Simulation summary

At the r2SCAN+rVV10 level, Y8SiBi5 (space group I-4) shows a Si local moment of -0.08 μ_B.